Computed values

| Compound | Symmetry | Case | Method | Remark | Result | experimental value |
|---|---|---|---|---|---|---|
| β-BeO | - | - | PBEsol | - | calculated maximum gap around the Fermi energy 7.050 eV; calculated electronic gap between occupied and empty levels 7.050 eV | BeO (wurtzite, P63mc): band gap 10.63 eV (77 K, direct) |
| orthorhombic GeS2 | No. 43 | Mg on the Ge site (site 1 of 2), 1/12 substitution | DD-RSH-CAM | doubtful | calculated maximum gap around the Fermi energy 2.149 eV | undoped GeS2 (phase not stated): band gap 3.4 eV |
| MgZnHfO4 | Imma | - | optB88-vdW | - | calculated maximum gap around the Fermi energy 3.412 eV; calculated electronic gap between occupied and empty levels 3.412 eV | - |
| In3AlAs4 | Amm2 | - | evGW@r2SCAN | - | calculated maximum gap around the Fermi energy 0.766 eV; calculated electronic gap between occupied and empty levels 0.766 eV | - |
| InGa3P2Sb2 | C2 | Sn substituting for In, 1 in 4 | HSE06 | - | calculated maximum gap around the Fermi energy 0.950 eV; calculated electronic gap between occupied and empty levels 0.000 eV | - |
| BaTeS3 | Pnma | - | PBEsol | - | calculated maximum gap around the Fermi energy 1.748 eV; calculated electronic gap between occupied and empty levels 1.748 eV | - |
| tetragonal Mg2ZnO3 | No. 123 | - | LDA | - | calculated maximum gap around the Fermi energy 2.376 eV; calculated electronic gap between occupied and empty levels 2.376 eV | - |
| monoclinic Al2Se5 | No. 12 | neutral Al monovacancy, 42-atom host supercell | HSE06+D3(BJ) | doubtful: the moment doesn't fit the electron count, so bands are partly filled on this k-mesh | calculated maximum gap around the Fermi energy 1.630 eV; calculated electronic gap between occupied and empty levels 0.000 eV; net spin magnetisation per cell 0.500 Bohr magnetons; highest spin moment of any atom 0.082 Bohr magnetons | - |
| tetragonal CsCoC4O4 | No. 82 | neutral Co monovacancy, 40-atom host supercell | r2SCAN | - | calculated maximum gap around the Fermi energy 2.864 eV; calculated electronic gap between occupied and empty levels 0.618 eV | - |
| monoclinic CuAsO4 | No. 15 | neutral O monovacancy (site 1 of 2), 36-atom host supercell | HSE06 | - | calculated maximum gap around the Fermi energy 2.003 eV; calculated electronic gap between occupied and empty levels 2.003 eV | - |
| stannite Cu2ZnSnS4 | - | As on the Cu site, 1/10 substitution | HSE06 | - | calculated maximum gap around the Fermi energy 1.017 eV; calculated electronic gap between occupied and empty levels 1.017 eV | - |
| monoclinic CsKMgPb | No. 11 | Rb on the Cs site, x_Rb = 12.5% | HSE06 | - | calculated maximum gap around the Fermi energy 0.261 eV; calculated electronic gap between occupied and empty levels 0.261 eV | - |
| monoclinic Li2Cu2TeO6 | No. 12 | Hg on the Li site, 1/8 substitution | PBEsol | doubtful: two programs disagree under PBEsol | calculated maximum gap around the Fermi energy 0.608 eV | - |
| hexagonal YTlSSe | No. 186 | - | LDA | - | calculated maximum gap around the Fermi energy 1.204 eV; calculated electronic gap between occupied and empty levels 1.204 eV | - |
| In2Ga4Te5Se | - | sheet | HSE06 | - | calculated maximum gap around the Fermi energy 2.151 eV; calculated electronic gap between occupied and empty levels 2.151 eV | - |
| trigonal KLiSO4 | No. 159 | Na on the Li site, 1/6 substitution | DD-r2SCANH | - | calculated maximum gap around the Fermi energy 10.04 eV; calculated electronic gap between occupied and empty levels 10.04 eV | - |